DFT results

crystal & symmetry & method & theoretical minimum vertical band gap [eV] \\
\hline
InGa4PAs4 & R3m & HSE06 hybrid DFT & 0.907 \\